Al4Fe5W (110) in P4/mmm, thickness t = 8.1 Å by HSE12s -> magnetization M 1.31 μB per atom
FeCo3 in I4/mmm, (100) surface, 8.7 Å film by GGA-PBEsol -> magnetization M 1.91 μB per atom
vanadium(IV) oxide (100) in P-1, thickness t = 4.6 Å by HSEsol -> magnetization M 0.33 μB per atom
GaYZn2, (10-10)-oriented film, ~7 Å thick, indexed on the ordered crystal's axes, outermost Y replaced by Dy by GGA-PBEsol -> magnetization M 0.58 μB per atom